r2SCAN+U+rVV10 predicts that potassium hexachloromolybdate(IV) (K2MoCl6) [No. 12] has a density of 2.75 g/cm³ and an energy above competing phases of -39 meV/atom.